In2HfC (space group P63/mmc, No. 194) / DFT-r2SCAN / bulk modulus 103 GPa